Computed values

[transition-state theory on rev-vdW-DF2//r²SCAN+rVV10 (no better than guessing on published processes)] bare Ru(0001) versus methylated amorphous SiO2 (a model of SiOCH), with 2.8 Si-CH3 and 1.4 OH per nm², initial uptake of tricarbonyl(1,3-cyclohexadiene)ruthenium after the inhibitor butylphosphonic acid (100 Pa; a full layer wherever it stays), precursor at 10 Pa (remark: this method missed its lab check on sticking probabilities; first steps on ideal surfaces, not a film's selectivity; one patch of a glass that a learned potential made; the slab may have a lower form; this approach missed its lab check on selectivity; uptake on Ru(0001) is rough; uptake on SiOCH may be too high): log10 of the uptake rate on Ru(0001) over that on SiOCH (150 °C) = -46.8, log10 of the uptake rate on Ru(0001) over that on SiOCH (250 °C) = -38.2